First-principles data

Within HSE06 hybrid DFT, K3Au5Pb (Imma) is found to have a calculated band gap of 0.00 eV.

Within HSE06 hybrid DFT, Cr3(P2O7)2 (P-1) is found to have a calculated band gap of 2.64 eV.

K2NpPuS4 (P2/m) was studied in HSE06 hybrid DFT, where its calculated band gap equals 1.43 eV.

Within HSE06 hybrid DFT, C4H4CuO6 (P2_12_12) is found to have a calculated band gap of 4.04 eV.

Ba2HfTiN4 (P4mm) was studied in GW (G0W0@r2SCAN), where its calculated band gap equals 2.10 eV.

SmGaSb2 (C222_1) was studied in HSE06 hybrid DFT (remark: 4f levels left out), where its calculated band gap equals 0.00 eV.

TiNi2 (I4/mmm) was studied in r2SCAN meta-GGA, where its calculated band gap equals 0.00 eV.

Within HSE06 hybrid DFT, CuCo3Pd2Se8 (R3m) is found to have a calculated band gap of 0.00 eV.

YPd2Bi (Pmmn) was studied in HSE06 hybrid DFT, where its calculated band gap equals 0.00 eV.

Tl2WO4 (P-3m1) was studied in GW (G0W0@r2SCAN), where its calculated band gap equals 5.04 eV.

Within HSE06 hybrid DFT, Na3Mg2US6 (C2/m) is found to have a calculated band gap of 2.96 eV.

C15H14N2O (P-1) was studied in HSE06 hybrid DFT, where its calculated band gap equals 4.88 eV.